| Compound | Space group | Method | Average Ga-site bond length (5 nearest neighbors) [Å] |
|---|---|---|---|
| indium gallium telluride (InGaTe3) | #9 | GGA-PBE | 2.918 |